Computed values

Calculations on the band of the bend of OH bonded to Si (mixed with the Si-O stretch of OH bonded to Si; motion of the slab's own bonds; the lower in wavenumber of 2 such; one mode per cell) at the reacting site before the step O-SiMe3* + MoO2Cl2 → O-MoO2Cl* + SiMe3Cl (earlier: SiMe3(NMe2) binds at O-H and loses NMe2 as HNMe2) on α-cristobalite SiO2(101) with 4.9 single silanols per nm² (1.6 nm² cell) with r²SCAN+rVV10 (remark: not checked against measurements) yield an infrared intensity per cell for polarization perpendicular to the surface of 0.4 km/mol.